A surface N atom (bonded to N of the adsorbate; 3.0 Å above the adsorbate-free surface's top heavy atom) beside reacted NF3 (split into N2 (with N from the slab, on Ga) and 3 × F (on Ga)) on pristine GaN(10-10) (adsorbate coverage of 1.01 per nm²) was studied in r2SCAN+rVV10 (remark: other products may be lower), where its bond length N-N (to the adsorbate) equals 1.09 Å.
Within PBEsol at r2SCAN's lattice, N on O's site next to N on O's site in bixbyite In2O3 (space group Ia-3) (charge +1, C2 symmetry) is found to have a bond length N-N (at the defect) of 1.397 Å.
Within PBEsol at r2SCAN's lattice, a nitrogen-for-oxygen substitution adjacent to a nitrogen-for-oxygen substitution in anatase (TiO2) (charge +2, Ci but nearly C2h symmetry) is found to have a bond length N-N (at the defect) of 1.234 Å.
An N atom (bonded to N) of intact adsorbed N2 on amorphous HfO2 with a surface fluorine density of 6.7 nm⁻² (adsorbate coverage of 0.84 per nm²) was studied in r2SCAN+rVV10 (remark: one small patch, and a learned potential made the glass; the surface is metastable, as it has a lower form), where its bond length N-N equals 1.09 Å and its height above the adsorbate-free surface's top heavy atom equals 0.9 Å.
Within r²SCAN, a nitrogen self-interstitial adjacent to a gallium-for-aluminum substitution in AlN (q = +3, point group C1) (remark: the structure may be metastable in r2SCAN) is found to have a bond length N-N (at the defect) of 1.126 Å and a net spin moment of 0 μB.